Simulation summary

The O atom (of those within 4 Å) whose 1s level changes most at an O vacancy (charge 0) in amorphous InGaZnO4 (cooled at 270 K/ps) was studied in r²SCAN with half a core hole (remark: such values missed their lab check; a learned potential made the glass; some sites aren't minima in HSE06; some sites include a lasting rearrangement of the glass), where its shift of the centroid of the O K-edge absorption (relative to the same atom without the defect, mean over 16 sites) equals -0.14 eV, its shift of the centroid of the O K-edge absorption (relative to the same atom without the defect, lowest of 16 sites) equals -0.58 eV, its shift of the centroid of the O K-edge absorption (relative to the same atom without the defect, highest of 16 sites) equals 0.16 eV and its scatter (1σ) of the shift of the centroid of the O K-edge absorption (over 16 sites) equals 0.20 eV.